Computed values

With r²SCAN, we obtain for Sr<sub>2</sub>Zn<sub>2</sub>O<sub>2</sub>TeSe (space group P3m1, trigonal) an average Bader volume of Sr of 18.9 Å^3, an average Bader volume of Zn of 14.4 Å^3, an average Bader volume of O of 18.5 Å^3, an average Bader volume of Te of 39.4 Å^3 and an average Bader volume of Se of 33.4 Å^3.
With r2SCAN+rVV10, we obtain for AuAsSe (space group Pca21) an average Bader volume of Au of 23.0 Å^3, an average Bader volume of As of 21.9 Å^3 and an average Bader volume of Se of 25.1 Å^3.
With r2SCAN+rVV10, we obtain for Y2BrCl2 (space group C2/m) an average Bader volume of Y of 19.9 Å^3, an average Bader volume of Br of 34.7 Å^3 and an average Bader volume of Cl of 27.0 Å^3.
With r²SCAN, we obtain for Sc<sub>2</sub>ZrGa<sub>2</sub> (space group P4/mbm, tetragonal) an average Bader volume of Sc of 12.4 Å^3, an average Bader volume of Zr of 23.4 Å^3 and an average Bader volume of Ga of 26.5 Å^3.